Q: What does HSE06+D3 give for InAsS$_3$ in Cmc2$_1$?
A: The computed E$_g$ is 1.39 eV.

Task: estimate the DFT-HSE06 result for Ba$_4$ZrN$_4$ in P$\bar{1}$.
Answer: volume per atom 22.5 Å³ per atom

Q: What does DFT-HSE06 give for CuPt2S4 in P2/m?
A: The computed lowest direct bandgap is 1.35 eV and the computed band-gap energy (incl. SOC) is 0.98 eV.

Q: What does DFT-r2SCAN give for C54-TiSi$_2$?
A: The mass per unit volume is 4.12 g/cc, the decomposition energy ΔE$_d$ (compound minus competing phases) is 24 meV/atom, the atomization energy per atom is 5.19 eV per atom and the electronic density of states at the Fermi level N(E$_F$) is 0.35 per eV per atom.
Measurements on it find a density of 4150 kg/m³ (orthorhombic).

Task: estimate the Boltzmann equation in r²SCAN result for BeGaAlTe$_4$ in I$\bar{4}$.
Answer: ratio of coherence conductivity κ$_c$ to total lattice thermal conductivity κ$_L$ at room temperature (BTE with the r2SCAN functional) 0.41 %, highest-to-lowest directional ratio of lattice thermal conductivity κ$_l$ at room temperature obtained by solving the BTE with r2SCAN force constants 1.06, smallest principal value of the lattice thermal conductivity tensor at room temperature from the Boltzmann transport equation with r²SCAN 8.27 W/(m·K), ⟨Γ/ω⟩ (phonon BTE, r2SCAN, 300 K) 0.64 % and r²SCAN-calculated mean κ$_{ph}$ at room temperature 8.42 W/(m·K)

Task: estimate the DFT-r2SCAN result for the (10$\bar{1}$1) surface plane of SmMn$_6$Sn$_6$ in P6/mmm.
Answer: E$_{vac}$ − E$_F$ 4.34 eV

Task: estimate the r²SCAN+rVV10 result for LaSbS3 in P21/c.
Answer: formation energy from the elements -1.40 eV per atom

Task: estimate the DFT-r2SCAN result for CaAg$_2$GeS$_4$ in P$\bar{4}$2m.
Answer: volume per atom 24.2 Å³ per atom

Q: What does r²SCAN+rVV10 give for YCu$_2$ScTe$_4$ in P3m1?
A: The pressure coefficient of the mean refractive index is 24.96 10⁻³ per GPa, the largest stress-optical coefficient is 53.01 per TPa, the maximum acousto-optical figure of merit n⁶p²/(ρv³) for longitudinal sound waves is 62.87 10⁻¹⁵ s³/kg and the highest value of the Brillouin figure n⁷p²/(ρv) is 4095.1 10⁻⁹ m² s/kg.

Q: What does DFT-r2SCAN give for Ni2MnGa in I4/mmm?
A: The net spin moment is 1.18 μ_B/atom.
When Ni2MnGa (Fm-3m) is measured, the saturation moment per atom is 1.05 μB.

Task: estimate the r²SCAN+U+rVV10 result for In2V2O7 in C2/m.
Answer: computed lowest direct bandgap 0.74 eV and computed band-gap energy (incl. SOC) 0.54 eV

Q: What does phonons alone in r²SCAN, at 300 K give for Zr4RhSi in P4/mcc?
A: The electron λ$_{mfp}$ (300 K, r2SCAN, any SOC correction applied) is 2.2 nm and the r2SCAN electron-phonon resistivity at room temperature, SOC-corrected where applicable is 108.39 micro-ohm cm.

Q: What does DFT-r2SCAN give for VS in P6$_3$/mmc?
A: The computed E$_g$ is 1.23 eV.

Task: estimate the DFT-HSE06 result for RbZnBr$_3$ in Cmc2$_1$.
Answer: computed E$_g$ 4.81 eV

Task: estimate the DFT-HSE06 result for Sr$_2$GaTaO$_6$ in I4/m.
Answer: κ$_L$ along a at room temperature (HSE06, BTE) 3.75 W/(m·K), phononic thermal conductivity κ$_{ph}$ parallel to the crystallographic b axis at room temperature from the BTE at the HSE06 level 3.75 W/(m·K), c-axis lattice thermal conductivity at room temperature from the Boltzmann transport equation with HSE06 4.66 W/(m·K), phonon mean-free-path at a normalised accumulated thermal conductivity of 0.5 at room temperature (Peierls–Boltzmann equation, HSE06) 2.9 nm, average lattice thermal conductivity without isotope scattering at room temperature from the Boltzmann transport equation using HSE06 4.06 W/(m·K) and four-phonon scattering rate normalized to the total rate for heat-carrying phonons at room temperature (BTE at the HSE06 level) 15.0 %

Task: estimate the r²SCAN's bands fitted to HSE06's (with spin-orbit coupling) result for GaAlSb$_2$ in I$\bar{4}$2d (temperature: 900, bands: hse06, carriers: electrons, doping: 19).
Answer: electronic band gap used (HSE06 hybrid functional, spin-orbit effects included) 1.20 eV